Formula	Symmetry	Functional	Remark	Result	experiment
F6 Mg1 V1	No. 2	r2SCAN+U and HSE06	-	ion-clamped dielectric constant 2.25; ionic dielectric constant ε$_{ion}$ 3.89; refr. index 1.50; birefringence magnitude 0.012; below-bandgap Fresnel reflectance 0.040; electronic polarizability 7.03 Å³ per formula unit	-
Ba2 Bi2 O7	No. 74	HSE06	-	ion-clamped dielectric constant 4.70; refr. index 2.17; birefringence magnitude 0.044; below-bandgap Fresnel reflectance 0.136; electronic polarizability 23.8 Å³ per formula unit	-
NH$_{4}$Ni(HCO$_{2}$)Cl$_{2}$	No. 15	r2SCAN+U+rVV10 and HSE06	-	ion-clamped dielectric constant 2.77; ionic dielectric constant ε$_{ion}$ 2.65; refr. index 1.66; birefringence magnitude 0.170; below-bandgap Fresnel reflectance 0.062; electronic polarizability 12.0 Å³ per formula unit	-
silver nitrate	No. 161	HSE06	-	ion-clamped dielectric constant 3.08; refr. index 1.75; birefringence magnitude 0.314; below-bandgap Fresnel reflectance 0.075; electronic polarizability 6.14 Å³ per formula unit	AgNO3 (Pbca): refractive index = 1.74 (at 589 nm, single value)
rubidium aluminate	No. 227	r2SCAN	has imaginary modes	ion-clamped dielectric constant 2.66; refr. index 1.63; birefringence magnitude 0.000; below-bandgap Fresnel reflectance 0.058; electronic polarizability 5.49 Å³ per formula unit; highest polar LO phonon frequency 995 cm-1	-
magnesium cyanamide	No. 194	r2SCAN	-	ion-clamped dielectric constant 3.21; ionic dielectric constant ε$_{ion}$ 4.85; refr. index 1.79; birefringence magnitude 0.506; below-bandgap Fresnel reflectance 0.080; electronic polarizability 4.40 Å³ per formula unit	-
Sr3AsN	Imma	HSE06	-	ion-clamped dielectric constant 6.90; refr. index 2.63; birefringence magnitude 0.017; below-bandgap Fresnel reflectance 0.201; electronic polarizability 20.6 Å³ per formula unit	-
La3 O6 Ti1	No. 36	HSE06	-	ion-clamped dielectric constant 4.21; refr. index 2.05; birefringence magnitude 0.075; below-bandgap Fresnel reflectance 0.119; electronic polarizability 19.9 Å³ per formula unit	-
sodium nickel carbonophosphate	No. 11	HSE06	-	ion-clamped dielectric constant 2.51; refr. index 1.58; birefringence magnitude 0.066; below-bandgap Fresnel reflectance 0.051; electronic polarizability 11.8 Å³ per formula unit	-
rock-salt strontium telluride	No. 225	HSE06	-	ion-clamped dielectric constant 5.32; refr. index 2.31; birefringence magnitude 0.000; below-bandgap Fresnel reflectance 0.156; electronic polarizability 10.4 Å³ per formula unit	refractive index = 2.41 (at 589 nm)
Ba3 Se1 Te2	No. 164	r2SCAN and r2SCAN+rVV10	-	ion-clamped dielectric constant 5.23; ionic dielectric constant ε$_{ion}$ 6.28; refr. index 2.29; birefringence magnitude 0.004; below-bandgap Fresnel reflectance 0.153; electronic polarizability 34.1 Å³ per formula unit	-
La3MnFeS7	P63	r2SCAN and HSE06	-	ion-clamped dielectric constant 6.72; ionic dielectric constant ε$_{ion}$ 12.5; refr. index 2.59; birefringence magnitude 0.013; below-bandgap Fresnel reflectance 0.197; electronic polarizability 43.0 Å³ per formula unit	-